Computed values

Ar at the Mo Σ3 (112) symmetric tilt GB with [1-10] tilt axis (bcc) (substituting on the most open Mo site, one solute atom per 0.73 nm²) was studied in r²SCAN (remark: this method missed its lab check), where its segregation energy ΔE$_{seg}$ from a bulk Mo substitutional site (negative if bound) equals -0.20 eV.